First-principles data

With DFT (r2SCAN), we obtain for orthorhombic Ge3 Mg3 Pt2 (Cmcm) a g(EF) of 0.29 per eV per atom.
Calculations on monoclinic Au6 Ba14 Rh3 (Cm) with DFT (r2SCAN) yield a g(EF) of 0.62 per eV per atom.
With DFT (r2SCAN), we obtain for tetragonal Mn1 Pd9 Ti2 (P4/mmm) a g(EF) of 0.42 per eV per atom.
Calculations on hexagonal Cr1 Mg14 Sb1 (P-6m2) with DFT (r2SCAN) yield a g(EF) of 0.38 per eV per atom.